{"compound": "orthorhombic BiMg2O2(AsO4)", "space_group": "Cmcm", "system": "(221) slab", "method": "r2SCAN", "γ_surf [J/m²]": 0.84}
{"compound": "tetragonal MnSn2O6", "space_group": "P4_2/mnm", "system": "start: r²SCAN", "method": "G0W0@r2SCAN", "fundamental gap from single-shot GW on top of r²SCAN [eV]": 2.96, "minimum spin-conserving direct band gap (r2SCAN+G0W0) [eV]": 2.99, "spin splitting of the conduction band edge (r2SCAN+G0W0) [eV]": 0.30, "exchange splitting of the valence band maximum from G₀W₀ on top of r²SCAN [eV]": 0.03}
{"compound": "hexagonal K5AuP2", "space_group": "P6_3/mmc", "method": "r2SCAN+rVV10", "magnetic moment [μB/atom]": 0.00}
{"compound": "cubic PdSnSe", "space_group": "P2_13", "method": "r2SCAN", "E_f [eV atom⁻¹]": -0.51}
{"compound": "Ho2MgTiO6", "space_group": "P21/c", "method": "HSE06", "remark": "4f levels left out", "calculated min. direct gap [eV]": 5.14}
{"compound": "Li3Cr2(PO4)2F2", "space_group": "P-1", "method": "r2SCAN+U", "calculated bandgap energy [eV]": 1.19}
{"compound": "MnFeCo6", "space_group": "Amm2", "system": "interstitial C", "method": "r2SCAN", "C binding energy (one added atom) [eV]": -1.63, "change in cell volume induced by one extra carbon atom [Å³]": 6.3, "Δμ_tot of the cell upon incorporation of a single C atom [Bohr magnetons]": -1.62}
{"compound": "Hf2MoAl", "space_group": "P4/mmm", "method": "r2SCAN", "crystallographic density Dx [g/cm³]": 10.72, "energy relative to competing phases [meV per atom]": -1, "atomization energy per atom [eV atom⁻¹]": 5.81, "density of states at the Fermi level [per eV per atom]": 0.51}